Simulation summary

1. CH$_{2}$C(CH)C(CH$_{2}$)O/Ru(10$\bar{1}$1): rev-vdW-DF2 shortest adsorbate-to-substrate C–Ru bond distance 2.03 Å, shortest adsorbate-to-substrate O–Ru bond distance 2.09 Å, maximum C–C bond distance in the adsorbate 1.49 Å, d(C–O) in the adsorbate 1.36 Å